DFT results

Task: estimate the r²SCAN+D4 result for AuTeBr in P2_1/c.
Answer: calculated band gap 1.2 eV

Task: estimate the DFT (PBE) result for Zr3Y4O12 in P-1.
Answer: calculated band gap 4.2 eV

Task: estimate the HSE06 hybrid DFT result for Bi2Ba5O6I4 in C2/m.
Answer: calculated band gap 3.9 eV

Q: What does HSEsol give for Ba2SiSe4 in P2_1/m?
A: The calculated band gap is 3.2 eV.

Q: What does r²SCANh give for Ir3In5Be4S16 in P-1?
A: The calculated band gap is 2.2 eV.

Q: What does BEEF-vdW give for Ir3Ru3Th2B4 in Imm2?
A: The calculated band gap is 0.0 eV.

Q: What does r2SCAN meta-GGA give for ZnAlPSe in Pmn21?
A: The calculated band gap is 2.5 eV.

Task: estimate the HSE06 hybrid DFT result for BeSrP4O12 in C2.
Answer: calculated band gap 7.0 eV

Task: estimate the HSE06 hybrid DFT result for RbPbCl3 in P4/mbm.
Answer: calculated band gap 3.0 eV

Q: What does DFT (PBE) give for hexagonal rubidium antimonide?
A: The calculated band gap is 0.1 eV.
Measurements on Rb3Sb (β, Fm-3m) find a band gap of 1.0 eV.

Task: estimate the HSE06 hybrid DFT result for ScAlF6 in Fm-3m.
Answer: calculated band gap 9.2 eV

Q: What does r²SCAN+U give for iron tetrapolyvanadate in P-1?
A: The calculated band gap is 2.5 eV.